DFT results

Zr2CoNiSb2 in Fdd2, Fe substituting for Co, 1 in 4
functional: HSE
remark: doubtful: it includes the strain energy of another functional's geometry
substitutional energy: 0.74 eV

tetragonal scheelite bismuth vanadate, Ni on the vanadium site, site fraction 1/4
functional: GGA-PBEsol
substitutional energy: 8.57 eV

monoclinic WMo2Ge3Si3 in Cm, monoclinic, Mn on the Mo site (next to 6 Ge and 4 Si), site fraction 1/6
functional: r²SCAN
remark: doubtful: it includes the strain energy of another functional's geometry
substitutional energy: 1.31 eV

orthorhombic ordered Cd0.75Hg0.25Se0.5Te0.5 in Amm2, orthorhombic, As on the Te site, site fraction 1/8
functional: GGA-PBEsol
substitutional energy: 1.28 eV

monoclinic NaTl3Cu4Te2O12 in C2/m, monoclinic, Sb on the Cu site, site fraction 1/8
functional: PET-OMat-S (machine-learned potential)
remark: not the ground state
substitutional energy: -0.84 eV

monoclinic ordered InP0.5As0.375Sb0.125 in Cm, monoclinic, Hg on the In site (site 7 of 8), site fraction 1/16
functional: r²SCAN
substitutional energy: 1.27 eV

orthorhombic LaAuS2 in Pbcm, orthorhombic, Y on the La site, site fraction 1/8
functional: HSE
substitutional energy: 0.61 eV

monoclinic ordered AgGaSe1.5Te0.5 in C2, monoclinic, S on the Se site (site 1 of 2), site fraction 1/12
functional: GGA-PBEsol
substitutional energy: -0.19 eV

orthorhombic La3ZnO6 in Cmc2_1, orthorhombic, Al on the Zn site, site fraction 1/4
functional: r²SCAN
substitutional energy: -6.09 eV

triclinic Cu2HfSe2Te in P-1, triclinic, P on the Se site (next to 3 Cu and 1 Hf), site fraction 1/8
functional: r²SCAN
substitutional energy: 1.53 eV

Hf3Si2 in P4/mbm, Co substituting for Si, 1 in 12
functional: MACE-MPA-0 (machine-learned potential)
substitutional energy: 1.71 eV

tetragonal Sc2Ir5P2 in P4/mmm, tetragonal, Pt on the Ir site (14-fold site), site fraction 1/20
functional: GGA-PBEsol
substitutional energy: -0.72 eV

orthorhombic MgVO3 in Cmcm, orthorhombic, Ti on the vanadium site, site fraction 1/6
functional: BEEF-vdW
remark: doubtful: it includes the strain energy of another functional's geometry
substitutional energy: -1.89 eV

Sr2MnPt3Si4 in C222, Pd substituting for Pt (4-fold site), 1 in 9
functional: GGA-PBEsol
substitutional energy: 0.48 eV

ZnGa3Al12 in P4/mmm, Ge substituting for Al (site 3 of 5), 1 in 24
functional: HSE
substitutional energy: 0.53 eV

orthorhombic ordered HgS0.25Se0.5Te0.25 in Pmm2, orthorhombic, I on the Se site, site fraction 1/8
functional: HSE
remark: doubtful: it includes the strain energy of another functional's geometry
substitutional energy: 0.30 eV

orthorhombic MgAg2Ga5 in Pbam, orthorhombic, Zn on the Ga site (site 2 of 3), site fraction 1/20
functional: r²SCAN
remark: doubtful: it includes the strain energy of another functional's geometry
substitutional energy: -0.11 eV

MgAl2O4 spinel in Fd-3m, Te substituting for Mg, 1 in 8
functional: GGA-PBEsol
remark: doubtful: two programs disagree under PBEsol
substitutional energy: 8.58 eV

antiperovskite copper palladium nitride, S on the N site, site fraction 1/8
functional: PET-OMAD-S (machine-learned potential)
substitutional energy: 0.99 eV

La8As3Se5 in R-3m, I substituting for Se (site 1 of 3), 1 in 10
functional: r²SCAN
substitutional energy: 2.11 eV

CoSb2-type iridium pernitride, Pt on the Ir site, site fraction 1/12
functional: GGA-PBEsol
remark: doubtful: the cell isn't fully relaxed
substitutional energy: 0.94 eV

MnRhCoGe in F-43m, Zn substituting for Rh, 1 in 8
functional: r²SCAN
substitutional energy: 1.94 eV

SrPtIn in P31m, Pb substituting for In, 1 in 9
functional: GGA-PBEsol
substitutional energy: 0.23 eV

orthorhombic indium monosulfide in Pnnm, orthorhombic, Bi on the S site, site fraction 1/16
functional: AM05
remark: doubtful: it includes the strain energy of another functional's geometry
substitutional energy: 2.19 eV